{"compound": "Cl-terminated Si(111) (one Cl per surface Si atom)", "system": "one impact of a neutral 25 eV Ar atom, incident at 0° to the surface normal, trajectory 1.72 Å from Cl (height 2.1 Å above the top) and 1.72 Å from a top-level Si, 0 K slab, snapshot at peak projectile force", "method": "r2SCAN", "remark": "not checked against measurements; one trajectory, not a mean", "potential energy (relative to the slab at rest and the projectile far away) [eV]": 13.15}
{"compound": "free monolayer of h-BN", "system": "one impact of a neutral 25 eV Cl atom, incident along the normal, on a line that passes 0.71 Å from B at the top and 0.73 Å from N at the top, slab at 0 K, at the moment of the greatest force on the projectile", "method": "r2SCAN", "remark": "not checked against measurements; one trajectory, not a mean", "potential energy (relative to the slab at rest and the projectile far away) [eV]": 11.79}
{"compound": "pristine ruthenium (0001) surface", "system": "one impact of a neutral 50 eV Ar atom, polar angle 0°, aim offset 0.1 Å from the middle of the largest open gap between the top atoms, incoming line 1.46 Å from Ru (top) and 1.58 Å from Ru (top), 0 K substrate, at the moment the projectile feels the largest force", "method": "r2SCAN+rVV10 on r2SCAN geometries", "remark": "not checked against measurements; one trajectory, not a mean", "potential energy (relative to the slab at rest and the projectile far away) [eV]": 24.81}
{"compound": "fluorinated monoclinic HfO2(-111), with 18.3 F per nm², after adding 6.1 HF per nm²", "system": "one impact of a neutral 50 eV Ar atom, incidence along the surface normal, lateral distance 1.12 Å to the H atom 2.2 Å below the top and 0.58 Å to the O atom 2.9 Å below the top, slab temperature 0 K, at peak projectile force", "method": "r2SCAN+rVV10 on r2SCAN geometries", "remark": "not checked against measurements; one trajectory, not a mean", "potential energy (relative to the slab at rest and the projectile far away) [eV]": 16.06}
{"compound": "restructured a-Si₃N₄ with NH₂ and NH", "system": "one impact of a neutral 5 eV Cl atom, incidence along the surface normal, lateral distance 1.12 Å to the N atom 4.2 Å below the top and 0.41 Å to the Si atom 5.2 Å below the top, slab temperature 0 K, at peak projectile force", "method": "PBEsol on r2SCAN geometries", "remark": "not checked against measurements; one trajectory, not a mean; a learned potential made the glass", "potential energy (relative to the slab at rest and the projectile far away) [eV]": 1.79}
{"compound": "Cl:Si₀.₅Ge₀.₅(100)-2×1 with one terminal Cl on each of the two atoms of every dimer", "system": "one impact of a neutral 25 eV Xe atom, normal incidence at 0 K, aimed 0.1 Å off the highest Si, the path missing an Cl 1.9 Å above the top by 0.64 Å and a top-level Si by 0.10 Å, when the force on the projectile is largest", "method": "PBEsol on r2SCAN geometries", "remark": "not checked against measurements; one trajectory, not a mean", "potential energy (relative to the slab at rest and the projectile far away) [eV]": 6.17}
{"compound": "pristine (100) facet of TiN", "system": "one impact of a neutral 15 eV Ar atom, 0° incidence, targeted 0.1 Å from the highest atom, which is N, passing 0.10 Å from N level with the top and 0.10 Å from Ti 2.2 Å under the top, 0 K slab, when the force on the projectile peaks", "method": "PBEsol on r2SCAN geometries", "remark": "not checked against measurements; one trajectory, not a mean", "potential energy (relative to the slab at rest and the projectile far away) [eV]": 9.30}
{"compound": "a-SiO₂ bearing 4.1 Si–CH₃ groups per nm²", "system": "one impact of a neutral 15 eV Ar atom, normal incidence, aimed at a point 0.1 Å from the middle of the widest gap between the top atoms, trajectory passing 1.83 Å from an O atom 1.7 Å below the top and 1.53 Å from an O atom 2.5 Å below the top, slab at 0 K, at peak force on the projectile", "method": "RPBE on r2SCAN geometries", "remark": "not checked against measurements; one trajectory, not a mean; a learned potential made the glass", "potential energy (relative to the slab at rest and the projectile far away) [eV]": 7.84}